Calculated properties

Crystal	System	Theory	Remark	Result
homogeneous gas reaction NbCl5 + H → NbCl4 + HCl (abstraction by H)	-	transition-state theory with Eckart tunneling on ωB97M-V//ωB97X-D3(BJ)	not checked against measurements	log10(k∞/k_coll) at 100 °C -3.7; log10(k∞/k_coll) at 200 °C -3.3; log10(k∞/k_coll) at 300 °C -2.9; log10(k∞/k_coll) at 400 °C -2.7
the gas-phase reaction MoF6 + cyclo[NHSiH2NHSiH2] → Mo(NHSiH2NHSiH2F)F5	second reactant: a molecular model of a silazane ring of two Si; surface modeled: silicon nitride	transition-state theory with Eckart tunneling on ωB97M-V//ωB97X-D3(BJ)	not checked against measurements; a structure keeps a stray imaginary mode; overstated, as the saddle lies below the reactants	log10(k∞/k_coll) at 100 °C -3.6; log10(k∞/k_coll) at 200 °C -4.1; log10(k∞/k_coll) at 300 °C -4.4; log10(k∞/k_coll) at 400 °C -4.6
homogeneous gas-phase protolytic reaction between ZrCl4 and CH3OH producing Zr(CH3O)Cl3 and HCl	-	transition-state theory with Eckart tunneling on ωB97M-V//ωB97X-D3(BJ)	this method missed its lab check on rates	log10(k∞/k_coll) at 100 °C -4.7; log10(k∞/k_coll) at 200 °C -4.6; log10(k∞/k_coll) at 300 °C -4.6; log10(k∞/k_coll) at 400 °C -4.6
bare Ru(0001) slab	reaction AlEt3 → AlEt2* + Et* (AlEt3 = triethylaluminium), 1.01 nm² cell, gas at 10 Pa	transition-state theory on r2SCAN+rVV10	this method missed its lab check on sticking probabilities; an upper limit; no saddle was found	lg of the reactive collision probability at the surface at 250 °C 0.0
gas-phase silylation Ni(CH2CHCH2)Cp + SiH4 → Ni(SiH3)Cp + CH3CHCH2	-	transition-state theory with Eckart tunneling on ωB97M-V//ωB97X-D3(BJ)	not checked against measurements; part of the path wasn't followed, so the barrier may be higher; needs a change of spin, so may be far slower	high-pressure-limit log₁₀(reaction efficiency per collision) on the singlet PES at 100 °C -15.0; high-pressure-limit log₁₀(reaction efficiency per collision) on the singlet PES at 200 °C -12.6; high-pressure-limit log₁₀(reaction efficiency per collision) on the singlet PES at 300 °C -11.0; high-pressure-limit log₁₀(reaction efficiency per collision) on the singlet PES at 400 °C -9.9
amorphous TiO2 with 4.1 OH per nm²	reaction O-H* + HfCl4 → O-HfCl3* + HCl at a full inhibitor layer of aniline (bound by aniline + OH* → C6H6N* + H2O; 2.7 per nm²), 1.46 nm² cell, gas at 10 Pa	transition-state theory on optB88-vdW//r2SCAN+rVV10	not checked against measurements; from a constrained structure, not a true saddle; one patch of a glass that a learned potential made; with estimated vibrations	lg of the reactive collision probability at the surface at 250 °C 0.0
CuCl + SiHCl3 → Cu(SiCl3) + HCl (silylation, gas phase)	-	transition-state theory with Eckart tunneling on ωB97M-V//ωB97X-D3(BJ)	not checked against measurements	log10(k∞/k_coll) at 100 °C -15.7; log10(k∞/k_coll) at 200 °C -13.1; log10(k∞/k_coll) at 300 °C -11.4; log10(k∞/k_coll) at 400 °C -10.2
the gas-phase abstraction WBr5 + CH3 → WBr4 + CH3Br	-	transition-state theory with Eckart tunneling on ωB97M-V//ωB97X-D3(BJ)	not checked against measurements; overstated, as the saddle lies below the reactants; strong spin-orbit coupling is left out	log10(k∞/k_coll) at 100 °C -3.8; log10(k∞/k_coll) at 200 °C -3.8; log10(k∞/k_coll) at 300 °C -3.7; log10(k∞/k_coll) at 400 °C -3.6
AlN(0001), with NH2 on three in four of the top Al atoms and NH3 on the rest, carrying the product of N-H* + RuO4 → N-RuO3(OH)*	reaction RuO3(OH)* + H2 → (RuO3(OH)·H2)* (with its H-H bond parted), 1.00 nm² cell, gas at 10 Pa	transition-state theory on HSE06-D3(BJ)//r2SCAN+rVV10	not checked against measurements; a higher saddle may lie on the way; the polar slab has an unscreened field; the reference surface relaxed to a lower form; the surface rearranged as it relaxed	lg of the reactive collision probability at the surface at 250 °C -6.3
gas-phase reaction of Ni(PF3)3 with SiH4 giving the oxidative-addition product NiH(SiH3)(PF3)3	-	transition-state theory with Eckart tunneling on ωB97M-V//ωB97X-D3(BJ)	this method missed its lab check on rates; part of the path wasn't followed, so the barrier may be higher; needs a change of spin, so may be far slower; may be far slower at low pressure; a path in another spin may be far faster	log_10 Pr (reaction probability per collision, triplet path, HPL, 100 °C) -28.9; log_10 Pr (reaction probability per collision, triplet path, HPL, 200 °C) -23.4; log_10 Pr (reaction probability per collision, triplet path, HPL, 300 °C) -19.9; log_10 Pr (reaction probability per collision, triplet path, HPL, 400 °C) -17.3
gas-phase reaction HfCpCl3 + cyclo[OSiH2OSiH2OSiH2] → Hf(OSiH2OSiH2OSiH2Cl)CpCl2	second reactant: a molecular model of a siloxane ring of three Si; surface modeled: silica	transition-state theory with Eckart tunneling on ωB97M-V//ωB97X-D3(BJ)	not checked against measurements	log10(k∞/k_coll) at 100 °C -14.2; log10(k∞/k_coll) at 200 °C -12.6; log10(k∞/k_coll) at 300 °C -11.6; log10(k∞/k_coll) at 400 °C -10.8
gas-phase abstraction Ru(dmpd)2 + H → Ru(CH3C(CH2)CHC(CH2)CH2)(dmpd) + H2	dmpd: 2,4-dimethylpentadienyl	transition-state theory with Eckart tunneling on ωB97M-V//ωB97X-D3(BJ)	not checked against measurements	log10(k∞/k_coll) at 100 °C -6.7; log10(k∞/k_coll) at 200 °C -5.8; log10(k∞/k_coll) at 300 °C -5.2; log10(k∞/k_coll) at 400 °C -4.7
bare Mo(110) slab	reaction [C4H9O3P]H* + MoOCl4 → [C4H9O3P]MoOCl3* + HCl at a full inhibitor layer of butylphosphonic acid (bound by BuPO3H2 → PC4H10O3* + ½ H2; 5.9 per nm²), 1.54 nm² cell, gas at 10 Pa	transition-state theory on optB88-vdW//r2SCAN+rVV10	not checked against measurements; each molecule is taken to wait as the bound ion; from a constrained structure, not a true saddle; its electronic state is in doubt; with estimated vibrations	lg of the reactive collision probability at the surface at 400 °C -29.7
gas-phase reaction HfCpCl3 + cyclo[NHSiH2NHSiH2] → Hf(NHSiH2NHSiH2Cl)CpCl2	second reactant: a molecular model of a silazane ring of two Si; surface modeled: silicon nitride	transition-state theory with Eckart tunneling on ωB97M-V//ωB97X-D3(BJ)	not checked against measurements; a structure keeps a stray imaginary mode; overstated, as the saddle lies below the reactants	log10(k∞/k_coll) at 100 °C -5.8; log10(k∞/k_coll) at 200 °C -6.1; log10(k∞/k_coll) at 300 °C -6.3; log10(k∞/k_coll) at 400 °C -6.4
gas-phase oxygen transfer CoCp(CO) + N2O → CoOCp(CO) + N2	-	transition-state theory with Eckart tunneling on ωB97M-V//ωB97X-D3(BJ)	this method missed its lab check on rates; part of the path wasn't followed, so the barrier may be higher	log10(k∞/k_coll) at 100 °C -16.5; log10(k∞/k_coll) at 200 °C -13.9; log10(k∞/k_coll) at 300 °C -12.3; log10(k∞/k_coll) at 400 °C -11.1
a-SiO2 (4.1 OH/nm²)	reaction O-H* + AlMe2(OiPr) → O-AlMe2* + iPrOH (AlMe2(OiPr) = isopropoxodimethylaluminium), 1.45 nm² cell, gas at 10 Pa	transition-state theory on ωB97M-V//r2SCAN+rVV10	r2SCAN+rVV10 missed its lab check on sticking probabilities; an upper limit; no saddle was found; one patch of a glass that a learned potential made; the slab has a lower form	lg of the reactive collision probability at the surface at 250 °C 0.0